DFT results

La2Au4CdGe [R-3m], +2.4% biaxial strain in the (10-10) plane, other dimensions held by PBEsol (remark: doubtful: the k-mesh, or the interpolation on it, may be too coarse) → electronic DOS in a window of about ±0.2 eV centered on the Fermi energy 0.484 states/eV per atom
CrGeTe2 [Pnnm, no. 58], (001) in-plane biaxial strain of +0.8% by BLYP → electronic DOS in a window of about ±0.2 eV centered on the Fermi energy 0.244 states/eV per atom, spin polarization near the Fermi level 99.00 %, maximum site-projected spin moment 3.821 μ_B
platinum palladium nickel silicide (PtPd2NiSi2) [P-4m2, no. 115], (100) in-plane biaxial strain of +1.5% by PBEsol → electronic DOS in a window of about ±0.2 eV centered on the Fermi energy 0.544 states/eV per atom, E_strained − E_unstrained 4.387 meV/atom, average in-plane stress (σxx + σyy)/2 (tensile > 0) 2.847 GPa
Ti-Rh-Cu compound Ti2RhCu [P4/mmm, no. 123] by r²SCAN → electronic DOS in a window of about ±0.2 eV centered on the Fermi energy 1.044 states/eV per atom, Fermi-surface average of vF 2.206 10⁵ m/s
Sr2HfNbO6 [P4/mmm] by LDA → electronic DOS in a window of about ±0.2 eV centered on the Fermi energy 0.208 states/eV per atom
lanthanum scandium titanium oxide (La2ScTiO6) [Fm-3m, no. 225], lattice fixed to that of La2ScAlO6 by PBE → electronic DOS in a window of about ±0.2 eV centered on the Fermi energy 0.417 states/eV per atom
Sr-Zr-Pt compound SrZrPt4 [F-43m, no. 216] by AM05 → electronic DOS in a window of about ±0.2 eV centered on the Fermi energy 0.478 states/eV per atom
HfZrC2 [R-3m], +4.5% shear strain between [1-100] and [0001] by optB88-vdW → electronic DOS in a window of about ±0.2 eV centered on the Fermi energy 0.142 states/eV per atom, E_strained − E_unstrained 15.13 meV/atom, tangential stress 8.442 GPa
GeSi5W3 [Cm, no. 8], under uniaxial strain of +3% in the [010] direction, other dimensions fixed by revTPSS (remark: doubtful) → electronic DOS in a window of about ±0.2 eV centered on the Fermi energy 0.098 states/eV per atom
Ru3Co [P-6m2], -2% biaxial strain in the (0001) plane by PBEsol (remark: doubtful) → electronic DOS in a window of about ±0.2 eV centered on the Fermi energy 1.165 states/eV per atom, Fermi-surface average of vF 3.752 10⁵ m/s, E_strained − E_unstrained 18.51 meV/atom, average in-plane stress (σxx + σyy)/2 (tensile > 0) -14.22 GPa
zirconium tin oxide (Zr2SnO3) [P-6m2, no. 187], lattice fixed to that of Zr2PbO3 by PBEsol → electronic DOS in a window of about ±0.2 eV centered on the Fermi energy 0.573 states/eV per atom
Gd-Pd compound GdPd3 [Pm-3m, no. 221], (110) in-plane biaxial strain of +0.8% by PBEsol (remark: doubtful) → electronic DOS in a window of about ±0.2 eV centered on the Fermi energy 0.442 states/eV per atom, spin polarization near the Fermi level -2.70 %
η-Hf3N2 by r²SCAN+rVV10 → electronic DOS in a window of about ±0.2 eV centered on the Fermi energy 0.254 states/eV per atom
GeSiTiV [Pm, no. 6], (010) in-plane biaxial strain of +1.6% by PBEsol → electronic DOS in a window of about ±0.2 eV centered on the Fermi energy 0.634 states/eV per atom, Fermi-surface average of vF 3.381 10⁵ m/s, E_strained − E_unstrained 3.424 meV/atom, average in-plane stress (σxx + σyy)/2 (tensile > 0) 2.388 GPa
Cu-Co compound CuCo3 [P-6m2, no. 187], applied [1-100]–[0001] shear of +1.12% by PBEsol → electronic DOS in a window of about ±0.2 eV centered on the Fermi energy 1.032 states/eV per atom, Fermi-surface average of vF 2.754 10⁵ m/s, spin polarization near the Fermi level -67.09 %, maximum site-projected spin moment 1.654 μ_B, E_strained − E_unstrained 0.295 meV/atom, tangential stress 0.788 GPa
Co-Al compound CoAl [R-3m, no. 166], (0001) in-plane biaxial strain of -1% by PBEsol → electronic DOS in a window of about ±0.2 eV centered on the Fermi energy 0.938 states/eV per atom, Fermi-surface average of vF 3.407 10⁵ m/s, maximum site-projected spin moment 0.567 μ_B, E_strained − E_unstrained 2.575 meV/atom, average in-plane stress (σxx + σyy)/2 (tensile > 0) -3.175 GPa